First-principles data

formula & space group & system & method & remark & classical capture barrier from the configuration-coordinate curves (electron capture at charge 0) [eV] & Marcus capture barrier (electron capture at charge 0) [eV] \\
\hline
monoclinic hafnia & P21/c, #14 & Si(Hf), spin magnetic moments of 0 and 1 μB in charge states 0 and -1, respectively, metastable in charge state 0 & HSE06 & one vibration describes it poorly; from an extrapolated curve; such barriers missed their lab check, and real ones can be far lower & 0.35 & 0.15 \\